First-principles data

RPBE//rev-vdW-DF2 run on AlH2(EtCp) adsorbed on Al-terminated NiAl(100) (remark: the same calculation in rev-vdW-DF2 missed its lab check on binding energies; an adsorbate's ring lies on the surface, and has nearly left its metal) finished: Gibbs free energy change on adsorption (harmonic) at 200 °C and 10 Pa = -0.27 eV, Gibbs free energy change on adsorption (harmonic) at 300 °C and 10 Pa = 0.07 eV, Gibbs free energy change on adsorption (harmonic) at 400 °C and 10 Pa = 0.41 eV
DFT (PBEsol) run on single Pt atom adsorbed on Ag(111) at a biaxial strain of −3% (remark: not checked against measurements) finished: hopping diffusion barrier E_hop along the lowest-barrier direction = 0.040 eV
PBE0-D3(BJ)//ωB97X-D3(BJ) run on gas-phase dissociative electron attachment e⁻ + Se(NH2)(NEt2) → Se(NH2)⁻ + NEt2 (remark: not checked against measurements) finished: thermochemical threshold E_th(0 K) = 0.57 eV
HSE06 on r²SCAN+rVV10 geometries run on polar orthorhombic (Pca21) HfO2 with La on 12.5% of the cation sites and compensating vacancies on 3.12% of the O sites, with the dopants clustered on neighbouring sites, stress-free, Hf28La4O62 cell, uniform polarization reversal with oxygen crossing the cation planes, through Pbcm (remark: the polar phase is strongly distorted) finished: calculated band gap E_g (at the transition state) = 4.76 eV
rev-vdW-DF2 on r²SCAN+rVV10 geometries run on OSG network (SiCOH) of composition Si22C22O33H66 with as many CH3 groups as silicon atoms, one Cl2 molecule, at one cell's lowest site, centred 2.2 Å from the nearest atom of the undisturbed glass, closest contact Cl to O 2.58 Å (remark: not checked against measurements; the glass is a bond-switching model; for the intact gas, which may also react with the glass) finished: incorporation energy relative to the isolated gas species (negative if bound) = -0.31 eV
RPBE on rescaled r²SCAN geometries run on Pd2Al3 in P-3m1, free-standing 0.98 nm diameter [2-1-10] nanowire, 20 atoms per repeat, as Al12Pd8 (remark: this method missed its lab check on elements' work functions) finished: electron work function = 4.11 eV
HSE06 (relaxed in HSE06) run on interstitial Cl in non-crystalline Ga2O3, at a site where it rests at charge -1 as a chloride ion, with Cl bonded to Ga at 2.33 Å, Fermi level at the conduction band minimum, against ½Cl2 (remark: a learned potential made the glass; not checked against measurements; one site in one model; includes a lasting rearrangement of the glass) finished: E_f (q = -1) = -1.80 eV
HISS run on N-on-O substitutional defect near the amorphous HfO2/amorphous InGa3Zn2O8 heterointerface, 1.5 Å into the amorphous InGa3Zn2O8 from interface 1, at a site bonded to 2 Ga + 1 Hf (remark: one site in one model; a metastable level in HSE06; the glass itself may hold the carrier; includes a wider rearrangement of the stack; not converged with the cell's size; an unsure charge correction; the same calculation in HSE06 missed its lab check) finished: E_t − E_v (+2/+1), a-InGa3Zn2O8 = 3.60 eV
ωB97X-V run on transition state of the gas-phase reaction MoO2(acac)2 + cyclo[NHSiH2NHSiH2] → MoO2(NHSiH2NHSiH2OC(CH3)(CHC(O)(CH3)))(acac), singlet path; second reactant: a molecular model of a silazane ring of two Si; surface modeled: silicon nitride; acac: acetylacetonate (remark: another of the model's groups binds in the highest saddle, which may lie too low) finished: Si-O distance (forming bond) = 1.92 Å, Mayer bond order of the forming Si-O bond = 0.50
RPBE on r²SCAN geometries run on rhodium monosilicide (RhSi) in Pnma, no. 62, vacancy-assisted cobalt migration, on Si's site, paired with a vacancy of Si, axes b < a < c (remark: not checked against measurements; activation energies built on it missed their lab check) finished: activation energy for migration in the [010] direction = 0.53 eV, E_m (3D), upper bound = 1.55 eV, peak energy of the highest impurity–vacancy exchange step, measured from the most strongly bound impurity–vacancy pair = 0.19 eV
RPBE ΔSCF on r²SCAN+rVV10 geometries run on clean CoSi2(111) surface with Si–Co–Si trilayer termination, Cl atom (in Cl5W; bonded to W, and to Si of the surface; one of 2 alike) of reacted WCl6 (split into Cl5W (on Co and Si) and Cl (on Si)), coverage 0.91 per nm² (remark: its lab check passed, but had no case like this; other products may be lower) finished: Cl 2p3/2 core-level binding energy (CLBE, Fermi-level reference, aligned to one measured peak) = 198.97 eV
HSE06 ΔSCF on r²SCAN+rVV10 geometries run on amorphous Ta2O5 surface at a coverage of 4.7 OH per nm², C atom (in C12H29N3Ta; bonded to 2 H, N and C; one of 4 alike) of the adsorbed product of the step O-H* + Ta(NtBu)(NEt2)3 → O-Ta(NtBu)(NEt2)2* + HNEt2, coverage 0.79 per nm² (remark: its lab check passed, but had no case like this; one small patch, and a learned potential made the glass; the surface is metastable, as it has a lower form; the product may have lower forms) finished: E_B(C 1s) (adsorbate-free surface E_vac = 0, calibrated to one experimental line) = 289.52 eV
r²SCAN+rVV10 run on bare Ir(111) surface, band of the skeletal bend at CH bonded to two C and Ir (mixed with the skeletal bend at Ir bonded to two C and 9 Ir; bend of CH bonded to two C and Ir; the highest in wavenumber of 3 such; 2 modes per cell) at the reacting site before the step C5H5* + H* → CpH (earlier: CpH dissociates at a bond to H), 1.0 nm² cell (remark: such values missed their lab check in r2SCAN+rVV10) finished: intensity-weighted band center in the harmonic approximation = 778 cm⁻¹
r2SCAN meta-GGA run on c-Si (Fd-3m) containing 1.5×10²¹ Ti atoms per cm³ on lattice sites (3.12 at.%), periodic array of neutral dopants, at the undoped r2SCAN lattice, no spin-orbit coupling (remark: not checked against measurements) finished: number of itinerant carriers in the host bands per dopant = 0.00
rev-vdW-DF2//r²SCAN+rVV10 run on H-precovered In0.25Ga0.75N(0001), reaction site excepted, reaction Mg(C5H5)2(g) + NH2* → NH(MgC5H5)* + C5H6(g) (exchange with a surface group; the two bonds swap partners) at a surface Ga atom, H on three top atoms in four, a neighbouring Ga bears H, 1.11 nm² cell (remark: not checked against measurements; a barrierless path may exist; a higher saddle may lie on the way; one random arrangement of the alloy; the saddle covers only a later part of the step; the saddle covers only part of the step) finished: reverse barrier relative to an intermediate state = 1.09 eV
optB88-vdW on rev-vdW-DF2 geometries run on bare GaN(10-10) surface, ordered monolayer of the phosphonic acid C11H25O3P (R-PO(OH)2 → RPO3H* + H*, R = undecyl, H* on a surface anion), 3.04 molecules per nm², 1 per cell (remark: this kind of calculation missed its lab check; such changes were mostly too negative; protons moved, so the layer isn't quite the equation's product) finished: WF shift vs. uncoated substrate (flat-band vacuum-level step) = 0.45 eV
transition-state theory with Eckart tunneling on PW6B95-D3(BJ)//ωB97X-D3(BJ) run on gas-phase abstraction Ir(cod)Cp + CH3 → Ir(cyclo[CH2CH2CHCHCH2CHCHCH])Cp + CH4, cod: 1,5-cyclooctadiene (remark: not checked against measurements) finished: log10 rate constant (cm3 molecule-1 s-1, 100 °C, high-P limit) = -16.4, log10 rate constant (cm3 molecule-1 s-1, 200 °C, high-P limit) = -15.8, log10 rate constant (cm3 molecule-1 s-1, 300 °C, high-P limit) = -15.4, log10 rate constant (cm3 molecule-1 s-1, 400 °C, high-P limit) = -15.1
r2SCAN meta-GGA run on alpha-aluminum(III) oxide, Te_O center, net spin 1 μB at charge +3 and 0 μB at charge +2, in a metastable form at charge +2 (remark: one charge is never the lowest (negative U); from an extrapolated curve; such barriers missed their lab check, and real ones can be far lower) finished: classical electron-capture energy barrier from the crossing of the configuration-coordinate curves, initial charge +3 = 1.61 eV
rev-vdW-DF2 run on reaction Ru(Me-amd)2(CO)2* → Ru(CH3NC(CH3)NCH2)(Me-amd)(CO)2* + H* on Ru(10-15) precovered with 5.9 CO per nm², 1.69 nm² cell, Me-amd: N,N'-dimethylacetamidinate (remark: this method missed its lab check on clean surfaces' barriers; any barrier to entering the layer is left out) finished: transition-state energy relative to the gas-phase reactant = -4.37 eV
r²SCAN with a full core hole run on amorphous In2O3, O atom (neighbours In at 2.05 Å (which has 6 O), In at 2.05 Å (5 O), In at 2.15 Å (6 O)), defect-free, quenched sample 6, 1 eV broadening, energy scale calibrated to ZnO's measured peak (remark: not checked against measurements; a learned potential made the glass) finished: X-ray absorption cross-section σ at O K-edge peak 1 of 3 = 0.81 Mb, cross section at the 2nd of 3 maxima in the O K-edge NEXAFS = 0.95 Mb, O K-edge absorption cross section at the 3rd of 3 peaks = 0.46 Mb
one-shot HSE06 on r²SCAN+rVV10 orbitals and geometries run on slab model of the monoclinic HfO2 (001) surface (P21/c, free-standing, 6 cation layers), 2×1 cell, bare, doped with 1 Ca for Hf and 1 O vacancy per 53 Å² cell, dopants in the second cation layer (remark: not checked against measurements; includes a lasting rearrangement of the host; includes a move of the O vacancy to the surface; the k-mesh can miss a band edge) finished: ionization potential (IP) at the face nearest the dopants = 7.96 eV, ionization energy I of the face farther from the dopants = 8.20 eV, depth of the conduction band minimum below the vacuum level of the face near the dopants = 2.63 eV, E_vac − E_CBM at the far surface = 2.86 eV, calculated band gap E_g (counting any surface states) = 5.33 eV
DD-r²SCAN run on 4H-carborundum, Mg_Si-B_C complex, in its lowest form at each charge (remark: not checked against measurements) finished: charge-state -2 relaxation volume, Fermi level pinned to the valence band edge = 12.6 Å3, trace of the relaxation volume tensor for q = -2, E_F at the CBM = 11.6 Å3, dE_f/dε_∥ ((001) biaxial strain, tension positive, charge state -2, E_F = E_VBM) = -370 meV/%, dE_f/dε (uniaxial stress ∥ [100], tensile ε > 0, q = -2, E_F = E_VBM) = -147 meV/%
r2SCAN meta-GGA run on V_Al–2H complex near the interface of a-Al2O3 on a-InGaZnO4, 1.8 Å into the amorphous Al2O3 from interface 1 (remark: one site in one model; includes a wider rearrangement of the stack; not checked against measurements) finished: total energy gain from adding 2 free H atoms, with the Fermi level in the middle of the gap of amorphous InGaZnO4 = 9.62 eV, energy required to remove 2 H as free atoms, with E_F at the CBM of amorphous InGaZnO4 = 8.11 eV
transition-state theory on r²SCAN+rVV10 run on GeSe2 (amorphous), reaction Se-Se + H2S → Se-SH + H-Se of one molecule with one Se-Se bond, at one 2.34 Å bond picked for a low transition state, with the attacked Se bonded to 1 Se and 1 Ge, and the leaving Se to 1 Se and 1 Ge at an angle of 102° to the bond (remark: not checked against measurements; a learned potential made the glass; other bonds change too; no tunnelling or back reaction) finished: common logarithm of the preexponential factor A in s⁻¹ (T = 25 °C, zero-point contribution included) = 12.6, lg k at 400 °C (rate constant k in s⁻¹, reactant molecule already beside the bond) = 0.4, reaction rate per bond at 400 °C in equilibrium with a gas reservoir at 1 bar (log10 of the value in s⁻¹) = -5.3, common logarithm of the preexponential factor A in s⁻¹ (T = 400 °C, zero-point contribution included) = 11.8, lg k at 900 °C (rate constant k in s⁻¹, reactant molecule already beside the bond) = 5.0, reaction rate per bond at 900 °C in equilibrium with a gas reservoir at 1 bar (log10 of the value in s⁻¹) = -0.9
HSE06 hybrid DFT run on As_Ga near the Al2O3/In0.5Ga0.5As(001) heterointerface on the cation-terminated face, 3.1 Å into the In0.5Ga0.5As from interface 1, the upper cation-terminated (001) face of In0.5Ga0.5As against Al2O3, at a site bonded to 4 As (remark: one site in one model; the defect moves or rebonds away from this site; this method missed its lab check) finished: effective U for charge state +1 = 0.20 eV
r²SCAN ΔSCF on r²SCAN+rVV10 geometries run on hydroxylated hexagonal La2O3(0001) (10.0 OH/nm²), N atom (in C8H24N4Ta; bonded to 2 C and Ta; accepting an H bond from O; one of 4 alike) of the adsorbed product of the step O-H* + Ta(NMe2)5 → O-Ta(NMe2)4* + HNMe2, coverage 0.83 per nm² (remark: not checked against measurements; one of several forms of this termination; the surface is metastable, as it has a lower form; the product may have lower forms) finished: ΔE_IS(N 1s) relative to N bonded to 2 C and Ta in gaseous Ta(NMe2)5, averaged over 5 such atoms = -0.81 eV
DFT (PBEsol) run on single Ir atom adsorbed on Pt(100) (remark: the same calculation in r2SCAN+rVV10 missed its lab check on barriers; functionals disagree on its spin) finished: hopping diffusion barrier E_hop along the lowest-barrier direction = 1.514 eV, surface exchange barrier = 0.234 eV
r2SCAN meta-GGA run on cobalt monoaluminide (CoAl) in Pm-3m, no. 221, in tension along [100], other stresses relaxed (remark: run without spin, though a magnetic state lies lower at the highest stress; past the first instability in r2SCAN) finished: strain perpendicular to both the pulling direction and [010] at 42.5% axial extension = -9.8 %, strain perpendicular to both the pulling direction and [010] at 45% axial extension = -10.1 %, strain perpendicular to both the pulling direction and [010] at 47.5% axial extension = -10.3 %, strain perpendicular to both the pulling direction and [010] at 50% axial extension = -10.5 %, strain perpendicular to both the pulling direction and [010] at 52.5% axial extension = -10.7 %, strain perpendicular to both the pulling direction and [010] at 55% axial extension = -10.8 %
DD-RSH-CAM run on silicon carbodiimide nitride (Si2CN4) in Aea2, no. 41, Zr_Si center (remark: less sure for a partly filled d or f shell; the carriers may be the host's own; a charge may not be stable) finished: acceptor level (0/-) above E_v = 5.56 eV, acceptor level (0/-) below E_c = 1.89 eV, double acceptor level (-/2-) above E_v = 5.87 eV, double acceptor level (-/2-) below E_c = 1.59 eV, triple acceptor level (2-/3-) above E_v = 6.73 eV, triple acceptor level (2-/3-) below E_c = 0.73 eV
r²SCAN on r²SCAN+rVV10 geometries run on bare GaAs(110) surface, surface As atom (bonded to Ga, and to N of the adsorbate; 0.1 Å above the adsorbate-free surface's top heavy atom) beside reacted NF3 (split into FN (on As and Ga) and 2 × F (on Ga)), coverage 0.74 per nm² (remark: other products may be lower; less sure, as electrons probably drifted into a level that the hole pulls down) finished: atoms-in-molecules (AIM) charge on As with the core vacancy present and its charge counted = 0.22 e
r2SCAN meta-GGA run on amorphous In-Zn-O with In:Zn = 5:1, O atom (bonded to 4 In; 3.29 Å from the defect) at interstitial H (charge -1; as a hydroxyl; nearest metals In at 2.5 Å, In at 2.5 Å, In at 2.6 Å, In at 2.9 Å and In at 2.9 Å) (remark: such values missed their lab check; a learned potential made the glass; the structure isn't a minimum in HSE06; it may ionize in a larger cell; metals trap two of the electrons, and in HSE06 such forms are almost never as stable as charge +1; includes a lasting rearrangement of the glass) finished: oxygen-17 quadrupolar coupling C_Q = 1.24 MHz, electric field gradient asymmetry parameter = 0.81
r²SCAN+rVV10 on rev-vdW-DF2 geometries run on pristine Rh(111), ordered monolayer of the thiol C11H24OS (R-SH → RS* + ½ H2, R = 11-hydroxyundecyl) (remark: not checked against measurements; a small difference, which magnifies errors) finished: reaction energy per additional molecule as coverage goes from 4.02 to 4.60 nm⁻² (negative if favourable) = -2.9 eV, reaction energy per additional molecule as coverage goes from 4.60 to 5.36 nm⁻² (negative if favourable) = -1.3 eV